DFT results

- BiSrKF₆ [Imm2, orthorhombic]: HSE calculated band gap 6.4 eV